Computed values

Fe5Pt4Mn (P4/mmm) by PBEsol+DMFT -> largest lasting moment of a d shell in the paramagnet 2.890 μB, largest instantaneous moment of a d shell 3.276 μB
tetragonal calcium copper iron germanide (CaCuFeGe₂) (I4̄m2), +2.4% biaxial strain parallel to (001), zero out-of-plane strain by PBEsol+DMFT (remark: not the ground state) -> largest lasting moment of a d shell in the paramagnet 1.662 μB, largest instantaneous moment of a d shell 2.223 μB
hexagonal niobium aluminum nitride (Nb₄AlN₃) (P6₃/mmc) by PBEsol+DMFT -> largest lasting moment of a d shell in the paramagnet 0.070 μB, largest instantaneous moment of a d shell 1.694 μB, mass enhancement of the quasiparticles 1.105
trigonal W₂MoSe₄Te₂ (P3m1) by PBEsol+DMFT -> largest lasting moment of a d shell in the paramagnet 0.062 μB, largest instantaneous moment of a d shell 1.765 μB
Fe3Ge (Pm-3m), +3% biaxial strain in the (001) plane, other dimensions held by PBEsol+DMFT -> largest lasting moment of a d shell in the paramagnet 2.074 μB, largest instantaneous moment of a d shell 2.478 μB
Ti4TaGe5 (P4/mmm) by PBEsol+DMFT -> largest lasting moment of a d shell in the paramagnet 0.139 μB, largest instantaneous moment of a d shell 1.617 μB, mass enhancement of the quasiparticles 1.130
trigonal CrTa₂Ge₃C₆ (P3m1), same cell size and shape as Ta₂TiGe₃C₆ by PBEsol+DMFT -> largest lasting moment of a d shell in the paramagnet 2.074 μB, largest instantaneous moment of a d shell 2.627 μB
tetragonal Zr₈V intermetallic (I4/mmm) by PBEsol+DMFT -> largest lasting moment of a d shell in the paramagnet 1.772 μB, largest instantaneous moment of a d shell 2.486 μB